First-principles data

| Formula | Symmetry | Theory | Work function [eV] |
|---|---|---|---|
| Zr₂O(031) | Pnnm | DFT (r2SCAN) | 3.03 |
| TlCd₄O₄(112) | I4/m | DFT (PBEsol) | 3.64 |